{"formula": "intermetallic YIrSn", "sg": "Pnma, no. 62", "xc": "TM", "DOS within ~0.4 eV of E_F [states/eV per atom]": 0.556}
{"formula": "ordered Tl₂Cd₀.₅Hg₀.₅Se₂", "sg": "P2/m, no. 10", "xc": "r²SCAN", "ΔE_f [eV atom⁻¹]": -0.37}